DFT results

Calculations on Au₃NbSeTe₃ [R3m, No. 160] with r²SCAN yield an E_form of -0.3 eV/atom.